First-principles data

Calculations on the (HF)2(HBr)(NH2F) structure with counterpoise-corrected MP2/CBS with CCSD(T) correction for pairs yield a percentage of the interaction energy beyond two-body terms of 31.8 % and a BE of the weakest-bound monomer of 35.5 kJ/mol. With counterpoise-corrected MP2/CBS with CCSD(T) correction for pairs, we obtain for the (HF)(HBr)3(H2O) structure a percentage of the interaction energy beyond two-body terms of 34.1 %. Calculations on (HF)2(HCl)2(H2S) with counterpoise-corrected MP2/CBS with CCSD(T) correction for pairs yield a percentage of the interaction energy beyond two-body terms of 32.7 %.